Calculated properties

Rb$_2$O$_8$IBr (I$\bar{4}$m2), at 7.5 GPa by rSCAN → calculated band gap 3.40 eV
Hg$_7$S$_2$Te$_5$ (R3m), at 1.5 GPa by BEEF-vdW → atomic volume 33.8 Å³/atom
W2SO5 (P4mm), +3.6% shear strain between [001] and [110] by DFT (LDA) → calculated E$_g$^dir 0.420 eV
B$_2$PAs (P3m1), -1.2% biaxial strain in the (0001) plane by DFT-PBEsol → ε$_{zz}$ (z normal to the (0001) plane) 0.175 %
NaCuSe (P6$_3$/mmc) by DFT-PBEsol → mass density 4.627 g cm⁻³, mean nearest-neighbor separation 2.614 Å, lattice constant a 4.082 Å, c lattice constant 8.232 Å, mean distance between the sodium site and the 12 closest atoms 3.129 Å
Pt$_4$Co$_4$Ga (I4/mmm) by DFT-r2SCAN → N(E) within ~0.2 eV of E$_F$ 0.600 states/eV per atom, electron spin polarization in an energy window around E$_F$ -54.77 %, Hill shear modulus 76.58 GPa, polycrystalline Young's modulus (Hill) 204.6 GPa, second-order elastic constant C$_{11}$ 314.3 GPa, second-order elastic constant C$_{12}$ 128.1 GPa
LaCoAl6 (P4/mmm) by DFT-r2SCAN → atomic volume 18.5 Å³/atom
HfTiVSe$_6$ (P3m1) by r2SCAN+rVV10 → N(E) within ~0.2 eV of E$_F$ 0.309 states/eV per atom, electron spin polarization in an energy window around E$_F$ 57.97 %, maximum local spin moment 1.440 μ_B
cubic lead hafnium oxide (Pm$\bar{3}$m) by DFT-PBEsol → median photon energy of the optical transitions 5.915 eV
PdNiSn6 (P-1) by DFT-PBEsol → formation energy per atom -0.17 eV/atom
HfZr$_3$Sb$_2$As$_2$ (P3m1) by SevenNet-0 (machine-learned potential) → atomic volume 22.4 Å³/atom
Ti3Co5Al4 (Pmm2) by PET-OMat-S (machine-learned potential) → atomic volume 13.1 Å³/atom